Simulation summary

Si, vanadium in an interstitial position adjacent to Au at a substitutional site, charge 0, spin 1, about C3v symmetry, nucleus: Si with 4 Si at 2.35 to 2.36 Å, 8.22 Å from the atom with the most spin, mean of 3 alike; hybrid DFT (HSE06) (remark: the isotropic part lacks core polarization); Si-29 contact hyperfine constant: 6.19 MHz; anisotropic ²⁹Si hyperfine constant b (A∥ = a + 2b): 1.31 MHz
amorphous In-Ga-O with In:Ga = 1:5, H atom (neighbours In at 1.68 Å (which has 4 O), Ga at 2.17 Å (3 O); nearest O at 2.46 and 2.49 Å) at an O vacancy holding one H (charge -1; as H on metal; the missing O was bonded to 1 In and 2 Ga; nearest metals Ga at 1.4 Å, Ga at 1.6 Å, In at 2.4 Å, Ga at 2.8 Å and Ga at 3.4 Å); HSE06 on r2SCAN geometries (remark: such values missed their lab check, which had only other elements; a learned potential made the glass; metals trap two of the electrons, and in HSE06 such forms are almost never as stable as charge +1); NQCC C_Q for ²H: 0.076 MHz; asymmetry parameter of the nuclear quadrupole interaction: 0.18